Calculated properties

Crystal & Case & Theory & Remark & log10 of the net rate per site in s⁻¹ at 150 °C, ignoring competing reactions & log10 of the net rate per site in s⁻¹ at 250 °C, ignoring competing reactions & log10 of the net rate per site in s⁻¹ at 350 °C, ignoring competing reactions \\
\hline
amorphous SiO2 with 4.1 OH per nm² & reaction [C4H9O3P]H* + Mo(NtBu)2(NMe2)2 → [C4H9O3P]Mo(NtBu)2(NMe2)* + HNMe2 (Mo(NtBu)2(NMe2)2 = bis(tert-butylimido)bis(dimethylamido)molybdenum) at a full inhibitor layer of butylphosphonic acid (bound by BuPO3H2 + OH* → PC4H10O3* + H2O; 3.4 per nm²), less one molecule per cell,, 1.45 nm² cell, gas at 10 Pa & transition-state theory on optB88-vdW//r2SCAN+rVV10 & not checked against measurements; a chelated product may be lower; a lower path may exist; from a constrained structure, not a true saddle; one patch of a glass that a learned potential made; the slab has a lower form; the top may be a constrained point on the way into the layer; with estimated vibrations & 2.3 & 1.9 & 0.3 \\